Calculated properties

Within r2SCAN+U, the (110) surface plane of inverse spinel nickel gallate (Imma) (top layer a half-occupied layer of Ga, then NiGaO4) is found to have a surface energy of 1.61 J m-2.